anatase-type tin(IV) oxide
functional: PBEsol
mean electronic relative permittivity: 4.188
long-wavelength refractive index (mean over directions): 2.046
expt.: SnO2 (P42/mnm): electronic permittivity = 4.1 (approximate value), refractive index = 2 (mean index)